Simulation summary

Calculations on Lu substituting for Ba in BaTiO3 (Amm2) (25% Lu) with r2SCAN (remark: doubtful: the moment doesn't fit the electron count, so bands are partly filled on this k-mesh) yield a total spin moment m$_s$ of the cell of 0.619 μ_B and a largest local spin magnetic moment μ$_{spin}$ of 0.141 μ_B.
Calculations on a Ru-for-Al substitution in chalcopyrite AlAgS$_2$ (1 in 10) with PBEsol+SOC yield a total spin moment m$_s$ of the cell of 1.006 μ_B, a largest local spin magnetic moment μ$_{spin}$ of 0.582 μ_B and a maximum on-site orbital magnetic moment (absolute value) of 0.143 μ_B.
With PBEsol, we obtain for a neutral Cd antisite on the Po site in CdPo (F$\bar{4}$3m, no. 216) (32-atom cell) (remark: doubtful: the moment doesn't fit the electron count, so bands are partly filled on this k-mesh) a total spin moment m$_s$ of the cell of 0.591 μ_B and a largest local spin magnetic moment μ$_{spin}$ of 0.054 μ_B.
With HSE06, we obtain for a Ta-for-Zn substitution in chalcopyrite SnZnAs$_2$ (1 in 8) (remark: doubtful) a total spin moment m$_s$ of the cell of 1 μ_B and a largest local spin magnetic moment μ$_{spin}$ of 0.593 μ_B.
With vdW-DF2, we obtain for a neutral vacancy on the Na sublattice (site 2 of 2) in InBiNa$_2$Se$_4$ (P2/m, no. 10) (32-atom cell) (remark: doubtful) a total spin moment m$_s$ of the cell of 0.409 μ_B and a largest local spin magnetic moment μ$_{spin}$ of 0.024 μ_B.
With PBEsol, we obtain for a neutral Cr antisite on the Mn site in Cr$_2$MnSe$_4$ (Fd$\bar{3}$m, no. 227) (28-atom cell) a total spin moment m$_s$ of the cell of 43 μ_B and a largest local spin magnetic moment μ$_{spin}$ of 3.949 μ_B.
With HSEsol, we obtain for a Co-for-Cr substitution in CrScNa$_2$Se$_4$ (P2/m, no. 10) (1 in 4) a total spin moment m$_s$ of the cell of 9 μ_B and a largest local spin magnetic moment μ$_{spin}$ of 3.190 μ_B.
With r2SCAN+rVV10, we obtain for Pb substituting for In (site 2 of 2) in In4GaAlN6 (R3) (1 in 8) a total spin moment m$_s$ of the cell of 0.906 μ_B and a largest local spin magnetic moment μ$_{spin}$ of 0.197 μ_B.
With GAM, we obtain for the Ta_Ce defect in a sheet of Ce1 H2 O6 P2 (site fraction 1/4) a total spin moment m$_s$ of the cell of 1 μ_B and a largest local spin magnetic moment μ$_{spin}$ of 0.402 μ_B.
With HSE06, we obtain for a neutral vacancy on the Ga sublattice (site 2 of 2) in AlGa$_3$N$_4$ (I$\bar{4}$2m, no. 121) (32-atom cell) (remark: doubtful) a total spin moment m$_s$ of the cell of 0.500 μ_B and a largest local spin magnetic moment μ$_{spin}$ of 0.090 μ_B.
Calculations on a P-for-S substitution (next to 3 Cr and 1 In) in breathing pyrochlore Cr$_4$InCuS$_8$ (1 in 16) with r2SCAN yield a total spin moment m$_s$ of the cell of 23 μ_B and a largest local spin magnetic moment μ$_{spin}$ of 2.909 μ_B.
With r2SCAN, we obtain for Pt substituting for V in scheelite-type LuVO4 (I41/a) (1 in 4) a total spin moment m$_s$ of the cell of 1 μ_B and a largest local spin magnetic moment μ$_{spin}$ of 0.346 μ_B.
With PBEsol+D3, we obtain for In substituting for Sn (next to 4 Ge) in Sn5Ge7Si4 (P3m1) (1 in 15) (remark: doubtful) a total spin moment m$_s$ of the cell of 0.001 μ_B and a largest local spin magnetic moment μ$_{spin}$ of 0.000 μ_B.
Calculations on Si substituting for Se in zinc-blende ZnSe (F-43m) (1 in 16) with r2SCAN yield a total spin moment m$_s$ of the cell of 2 μ_B and a largest local spin magnetic moment μ$_{spin}$ of 0.475 μ_B.
With r2SCAN, we obtain for a Sc-for-Ta substitution in Ta$_2$NiO$_6$ (P4$_2$/mnm, no. 136) (1 in 8) a total spin moment m$_s$ of the cell of 6 μ_B and a largest local spin magnetic moment μ$_{spin}$ of 1.672 μ_B.
With r2SCAN, we obtain for a Re-for-vanadium substitution in alpha-V$_2$Cu$_3$O$_8$ (1 in 4) a total spin moment m$_s$ of the cell of 4 μ_B and a largest local spin magnetic moment μ$_{spin}$ of 0.609 μ_B.